Simulation summary

Crystal & Space group & System & Method & Remark & Work function φ [eV] \\
\hline
(100)-oriented YHf2Zr3N6 surface & C2/m & d_slab = 20.6 Å & DFT (r2SCAN) & - & 2.19 \\
Ba3Mg4La & P4/mmm & (110) surface, 11.7 Å film & hybrid DFT (HSE06) & - & 2.52 \\
(11-20)-oriented Y2InP surface & R-3m & d_slab = 5.8 Å & DFT-PBEsol & - & 3.22 \\
(001)-oriented Lu5Ir2 surface & C2/c & d_slab = 10.4 Å & r2SCAN+SOC & - & 3.35 \\
Cu2SnBr6 & - & neutral Cu-on-Sn antisite in a sheet, 36-atom cell & GAM & - & 5.98 \\
TaRu2Ge & - & (100)-oriented film, around 8 Å in thickness, indices relative to the ordered structure's axes & DFT (r2SCAN) & - & 4.54 \\
Fe5Pt5Pd2 & - & (100)-oriented film, ≈12-Å-thick layer with the outermost Fe substituted by Co, indices in the ordered crystal's lattice basis & hybrid DFT (HSE06) & - & 4.90 \\
(100)-oriented Ti5In2Bi surface & I4/mmm & d_slab = 6.3 Å & DFT (LDA) & - & 4.27 \\
(11-20)-oriented PdAuBi6 surface & R-3 & d_slab = 7.0 Å & DFT-PBEsol & - & 4.06 \\
(101)-oriented Sr2Cu surface & I4/mcm & d_slab = 12.9 Å & DFT-PBEsol & - & 2.57 \\
(010)-oriented SnGeTe3 surface & Ima2 & d_slab = 12.6 Å & DFT-PBEsol & - & 4.53 \\
MgV4S8 & F-43m & (001) surface, 14.6 Å film & DFT (LDA) & doubtful & 5.58 \\